DFT results

Q: What does r2SCAN+rVV10 give for the reaction N-H* + Zr(NMe2)4 → N-Zr(NMe2)3* + HNMe2 (first ligand exchange) on TiN(111) where the next N layer is entirely NH (surface cell area 0.93 nm²)?
A: The interatomic distance of the newly created Zr-N bond in the reaction product is 2.24 angstrom.